formula & case & functional & remark & combined infrared band strength of their stretches prior to the step, for polarisation normal to the surface [km/mol] \\
\hline
β-Si₃N₄(0001) with 6.0 NH₂/nm² and 6.0 NH/nm² & those unreacted N-H bonds that were held in place (21 per cell) around the step N-H* + HfCp(NMe2)3 → N-Hf(C5H5)(NMe2)2* + HNMe2, 1.5 nm² cell & finite-field PBEsol & not checked against measurements; each bond is taken as a local mode & 231 \\
Si(100)-(2×1)-H phase with all dimers doubly occupied as H–Si–Si–H & those unreacted Si-H bonds that were held in place (4 per cell) around the step Si-H* + SiCl4 → Si-SiCl3* + HCl, 1.2 nm² cell & finite-field PBEsol & not checked against measurements; each bond is taken as a local mode & 55 \\